Crystal; Space group; System; experiment; Functional; Result
α-cristobalite GeO₂; -; Pb_Ge, 1 in every 8 substituted; undoped GeO2 (rutile, P42/mnm): band gap = 4.68 eV; GW (G0W0 from r2SCAN); "calculated widest gap near the Fermi level 4.849 eV; calculated gap between filled and empty levels 4.849 eV"
orthorhombic CrSbS₃; Pnma; Br_S (next to 2 Cr and 1 Sb), 1 in every 24 substituted; -; PET-OMat-S (machine-learned potential); substitution energy -0.07 eV